Simulation summary

tetragonal Ba2 P1 Pd4 Sb3 (No. 115) was studied in DFT (r2SCAN), where its R(450 nm) equals 23 %, its R(550 nm) equals 45 %, its R(633 nm) equals 57 % and its R(650 nm) equals 58 %.
Within DFT (r2SCAN), tetragonal Al8 Pd4 Y1 (No. 139) is found to have a R(450 nm) of 51 %, a R(550 nm) of 52 %, a R(633 nm) of 57 % and a R(650 nm) of 57 %.